Calculated properties

clean monoclinic HfO₂(001) surface, surface Hf atom (bonded to 6 O; 0.9 Å below the adsorbate-free surface's top heavy atom) beside intact adsorbed hexafluorobutadiene, coverage = 0.95/nm2 | PBEsol ΔSCF on r2SCAN+rVV10 geometries (remark: its lab check passed, but had no case like this; the surface is metastable, as it has a lower form; its calibration, in a metal, may not carry over; at best metastable, as a reacted form is lower; a bond of the surface opens; less sure for a transition metal in a compound) | BE(Hf 4f7/2) relative to E_vac of the surface prior to adsorption (single-line experimental calibration) 21.80 eV